{"formula": "Ti2CuAl3", "sg": "R-3m", "xc": "BEEF-vdW", "density of states within about 0.4 eV of the Fermi energy [states/eV per atom]": 0.886}
{"formula": "Cd8S6SeTe", "sg": "R3m", "xc": "revPBE0", "theoretical largest energy gap near the Fermi level [eV]": 1.380, "theoretical energy gap between occupied and unoccupied states [eV]": 1.380}